Computed values

Zn3Se2S (Cc), neutral Se vacancy
functional: r²SCAN
change in net magnetic moment per vacancy: 0.00 Bohr magnetons

monoclinic Cs2Bi4Se7 (P21/m)
functional: r²SCAN
formation energy: -0.75 eV per atom

HoZnIn (P63/mmc)
functional: r²SCAN
modulus of rigidity (G): 49 GPa
tensile modulus: 121 GPa

Cu2BeSiTe4 (I-4)
functional: a search for surface states (r2SCAN)
remark: may differ on a face or cut of like energy
calculated part of the energy gap Eg taken up by surface states: 0.82 eV

tetragonal ordered PtSe0.25S0.75 (114) (P-4m2)
functional: r²SCAN
surface energy per unit area: 1.04 J/m²

tetragonal Zr3Pd4Bi4 (I-42m)
functional: r²SCAN
formation energy: -0.60 eV per atom

HfNi2 (I4/mmm)
functional: r²SCAN
net magnetic moment μ: 0.00 μB per atom

rhombohedral KCu4As2 (0001) (R-3m), sites: 1
functional: RPA, on RPBE's structures
remark: relaxed again to a volume 9% larger than its try's
E_ads(H) from the RPA: -0.08 eV

alpha-WB (I41/amd)
functional: GGA-PBEsol
formation energy: -0.43 eV per atom
measured: formation enthalpy = -17 kcal/mol, or -0.369 eV/atom (298 K)

orthorhombic Cd2ZnS3 (Cmc21)
functional: r2SCAN+rVV10
remark: no self-trapped carrier was found
energy gain upon hole self-trapping: 0.00 eV

monoclinic V2O3(SeO4)2 (11-1) (C2/c)
functional: band alignment (HSE06, as a correction to r2SCAN)
HSE06 conduction band offset relative to cubic SiC: -1.99 eV
HSE06 VBO for holes coming from cubic SiC: 3.50 eV
lower of the HSE06 electron and hole injection barriers from cubic SiC at the lowest-energy surface: -1.99 eV

orthorhombic Cd2TiO4 (Pbam), neutral oxygen vacancy (VO), O-rich growth conditions
functional: r²SCAN
ΔEf: 3.93 eV

cubic ordered Cd0.875Zn0.125Te (F-43m)
functional: derived from HSE06, and from the study of doping limits (r2SCAN+rVV10, against HSE06's band edges)
energy difference between the n-type and p-type doping limits: 2.02 eV

AgCd2ScSe2S2 (Cm), neutral Se vacancy, Se-rich
functional: r2SCAN+rVV10
ΔEf: 1.88 eV

BeP2 (C2/c)
functional: a fit to the RPA's screening (on r2SCAN's bands)
screening wavenumber: 1.29 Å⁻¹

AgCd2 (Fm-3m)
functional: r²SCAN
energy cost of the most favourable interchange of two atoms of different species: 0.44 eV